Task: estimate the WC result for a neutral Pd vacancy in V3Mo2Pd in P4/mmm (periodic cell with 24 atoms).
Answer: D(E) averaged from about 0.4 eV below to about 0.4 eV above EF 1.000 states/eV per atom